DFT results

Q: What does r2SCAN+rVV10 give for acetic acid adsorbed on bare monoclinic ZrO2(001) (coverage 0.93 per nm², intact) (remark: the surface is metastable, as it has a lower form; a bond of the surface opens)?
A: The shortest O-Zr bond length between adsorbate and surface is 2.00 angstrom, the shortest C-O bond length between adsorbate and surface is 1.40 angstrom, the d_min(H···O) of O-H···O hydrogen bonds, adsorbate H to acceptor is 2.19 angstrom, the largest change in C-O bond length on adsorption is 0.145 angstrom, the largest change in O-H bond length on adsorption is 0.009 angstrom and the largest C-C bond length change, adsorbed minus free molecule is 0.008 angstrom.